formula  theory  remark  result
P6/mmm BaAg5(0001) on P63mc CdS(11-20)  r²SCAN+rVV10 with HSE06 band edges  this method failed a lab check: a barrier's change between two metals on one substrate  electron barrier 0.35 eV; hole barrier 1.84 eV
monolayer MoSSe (S side down) on ZrTe2  r²SCAN+rVV10 with HSE06 band edges  this method failed a lab check: a barrier's change between two contacts, against spectra  electron barrier 0.624 eV; hole barrier 1.323 eV
PrMg2(111) grown on Ta2AlC(0001)  r²SCAN+rVV10  -  work of separation 3.13 J/m²; shortest distance across 2.97 Å; contact potential -1.28 eV
Hf3Ge2/CdSe(000-1) Schottky contact  r2SCAN  -  interface energy 0.06 J/m²